First-principles data

| Formula | Space group | Theory | Result |
|---|---|---|---|
| orthorhombic Ga₄Zn₄Mg₃ | No. 71 | r²SCAN | elastic constant (C11) 62.0 GPa; elastic constant (C12) 50.6 GPa; elastic constant (C13) 38.5 GPa; elastic constant (C22) 120 GPa; elastic constant (C23) 52.0 GPa; elastic constant (C33) 146 GPa |
| triclinic Cu₂AgCaCl₆ | No. 2 | r2SCAN+U | mean Bader charge (Ag) 0.67 e; mean Bader charge (Ca) 1.60 e; mean Bader charge (Cu) 0.81 e; mean Bader charge (Cl) -0.65 e |
| monoclinic barium cerium niobate (Ba₂CeNbO₆) | No. 12 | r2SCAN+U | magnetisation 0.073 T |
| rhombohedral SnGeTe₂ | No. 166 | GW (G0W0@HSE06) | theoretical band gap 0.4 eV |
| tetragonal ZnIr₂B₂ | No. 139 | r²SCAN | plasma frequency 2.93 eV; rms Fermi velocity 5.35 ×10⁵ m/s; resistivity times mean free path 36.7 ×10⁻¹⁶ Ω m²; lowest plasma frequency 1.18 eV; highest plasma frequency 3.50 eV; resistivity times mean free path along best axis 27.1 ×10⁻¹⁶ Ω m² |
| tetragonal zinc manganite (ZnMn₂O₄) | No. 141 | r2SCAN+U | hole mass (in the ab plane) 4.5 m_e; hole mass (along c) 1.1 m_e |
| tetragonal BaNa₂GeTe₄ | No. 121 | r2SCAN+rVV10 | electrons per atom (filled shells, Ba 5p) 6.0; band centre from the valence band top (filled shells, Ba 5p) -13.46 eV; electrons per atom (filled shells, Ge 4s) 1.4; band centre from the valence band top (filled shells, Ge 4s) -9.25 eV; electrons per atom (filled shells, Ge 4p) 2.5; electrons per atom (filled shells, Te 5s) 1.8 |
| monoclinic GaAuNi₄ | No. 12 | r²SCAN | electrons per atom (filled shells, Ni 3d) 8.9; band centre from the Fermi level (filled shells, Ni 3d) -1.76 eV; electrons per atom (filled shells, Au 5d) 9.6; band centre from the Fermi level (filled shells, Au 5d) -5.53 eV; electrons per atom (filled shells, Ga 4s) 1.3; band centre from the Fermi level (filled shells, Ga 4s) -7.73 eV |